Calculated properties

Formula	Symmetry	Theory	Result
Ba4Br2PtS	P2/m, #10	r2SCAN+rVV10	mean Bader basin volume (Ba) 29.6 Å³; mean Bader basin volume (Pt) 44.0 Å³; mean Bader basin volume (S) 36.9 Å³; mean Bader basin volume (Br) 42.2 Å³
La2Pd2In	P4/mbm	r²SCAN	reflectance (450 nm) 45 %; reflectance (550 nm) 47 %; reflectance (633 nm) 50 %; reflectance (650 nm) 51 %
BiSb3Se2Y6	C2/m, #12	r2SCAN+rVV10	shear modulus 43.1 GPa; Young's modulus 107 GPa; Poisson ratio 0.24; density 6.28 g/cm³; hydrostatic bulk modulus 69.4 GPa; universal anisotropy index 1.1
K2Na2ThSe4	C2/m	r2SCAN+rVV10	mean Bader basin volume (K) 22.3 Å³; mean Bader basin volume (Na) 10.5 Å³; mean Bader basin volume (Th) 22.6 Å³; mean Bader basin volume (Se) 45.2 Å³
O8P2RaSr2	R-3m, #166	r²SCAN	energy above hull 29 meV/atom; cohesive energy 5.76 eV/atom; density 5.51 g/cm³; formation energy with spin-orbit coupling -3.103 eV/atom
Li2MgTl	Fm-3m, #225	r²SCAN	absorption of a small sphere in water (400 to 700 nm) 11 μm²/μm³; absorption of a small sphere in water (700 to 1350 nm) 6.4 μm²/μm³
Ga2O7Si2	P2_1/c, #14	r2SCAN shifted to the HSE06 gap	refractive index at long wavelengths 1.69; electronic permittivity 2.86; refractive index at 589 nm 1.71; birefringence at long wavelengths 0.032; birefringence at 589 nm 0.033; Abbe number 69
K3NaTl2Cl6	C2/m	r2SCAN+rVV10	energy above hull 32 meV/atom; cohesive energy 3.25 eV/atom; density 3.56 g/cm³; formation energy with spin-orbit coupling -1.846 eV/atom
Pt3Y2	C2/m, #12	r²SCAN	plasma frequency 3.63 eV; rms Fermi velocity 4.49 ×10⁵ m/s; resistivity times mean free path 18.1 ×10⁻¹⁶ Ω m²; lowest plasma frequency 3.17 eV; highest plasma frequency 3.96 eV; resistivity times mean free path along best axis 16.3 ×10⁻¹⁶ Ω m²
Ag5Al3La2	P-4m2, #115	r²SCAN	absorption of a small sphere in water (400 to 700 nm) 23 μm²/μm³; absorption of a small sphere in water (700 to 1350 nm) 4.9 μm²/μm³
OSi10Sr10	Immm, #71	r²SCAN	bulk modulus 49 GPa
O7UY3	Cmcm, #63	r2SCAN+U	volume 14 Å³/atom